Calculated properties

Task: estimate the vdW-DF-cx result for monoclinic PtPdGeSi (Pm, No. 6) ((010) plane strained biaxially by +3%).
Answer: density of states within about 0.2 eV of the Fermi level 0.266 states/eV per atom